Calculations on PbSn2S3 in I4/mmm with HSE06 with spin-orbit coupling yield an energy gap E$_g$ from HSE06 with spin-orbit interaction of 0.19 eV and an E$_{inv}$ (HSE06, negative for inverted bands) of -0.30 eV.

With HSE06 with spin-orbit coupling, we obtain for La2GeI2 in P-3m1 an energy gap E$_g$ from HSE06 with spin-orbit interaction of 0.55 eV, an E$_{inv}$ (HSE06, negative for inverted bands) of 0.72 eV and a HSE06 topological band gap of 0.00 eV.

With HSE06 with spin-orbit coupling, we obtain for RbNa$_2$Au$_3$Bi$_2$ in P$\bar{3}$m1 an energy gap E$_g$ from HSE06 with spin-orbit interaction of 0.12 eV and a HSE06 topological band gap of 0.12 eV.

Calculations on Ba3PbS in Pm-3m with HSE06 with spin-orbit coupling yield an energy gap E$_g$ from HSE06 with spin-orbit interaction of 0.00 eV and an E$_{inv}$ (HSE06, negative for inverted bands) of -0.49 eV.